When the etch step (*Si)2(*SiCl)Si• + Cl2(g) → (*Si)2(*SiCl)SiCl + Cl(g) (the dangling bond taking Cl from Cl2) on Si(100)-2×1 with the dangling bond of every dimer atom saturated by one Cl (A_cell = 1.18 nm²) is calculated with r²SCAN+rVV10, the Si-Cl distance at the transition state (a bond that the reaction forms) is 2.72 Å, the Cl-Cl distance at the transition state (a bond that the reaction breaks) is 2.13 Å and the lower bound on the transition state's imaginary frequency is 449 cm-1.
We ran r²SCAN+rVV10 on the etch step (*O)SiCl3 + HCl(g) → *OH + SiCl4(g) (HCl breaking the last Si-O back bond; once the site has reacted with 2 HCl) on SiO2(101) (α-cristobalite, 4.9 Cl/nm²) (A_cell = 1.63 nm²) and found that its Si-Cl distance at the transition state (a bond that the reaction forms) is 2.17 Å, its O-H distance at the transition state (a bond that the reaction forms) is 1.21 Å, its Cl-H distance at the transition state (a bond that the reaction breaks) is 2.57 Å, its Si-O distance at the transition state (a bond that the reaction breaks) is 1.79 Å and its lower bound on the transition state's imaginary frequency is 466 cm-1.